{"formula": "ZnPbSe2", "sg": "R3m", "xc": "DFT (LDA)", "electron effective mass [m₀]": 0.17}
{"formula": "FePtNi2", "sg": "P-6m2", "xc": "SevenNet-l3i5 (machine-learned potential)", "Voigt–Reuss–Hill shear modulus [GPa]": 65.62, "Hill Young's modulus E_H [GPa]": 173.4, "single-crystal elastic constant C11 [GPa]": 252.8, "single-crystal elastic constant C12 [GPa]": 159.2, "single-crystal elastic constant C13 [GPa]": 88.39, "single-crystal elastic constant C33 [GPa]": 278.0}
{"formula": "Pb3SSe2", "sg": "Immm", "case": "(001) surface, 6.5 Å film", "xc": "DFT-PBE", "average nearest-neighbor distance ⟨d_NN⟩ [angstrom]": 2.975, "extent of the slab's atomic coordinates along the surface normal [angstrom]": 4.231, "minimum distance between any two atoms [angstrom]": 2.918}
{"formula": "SiGe2N4", "sg": "P21/m", "case": "(010) surface, 4.5 Å film", "xc": "optB88-vdW", "remark": "doubtful: it includes the strain energy of another functional's geometry", "surface energy σ [J/m^2]": 2.5}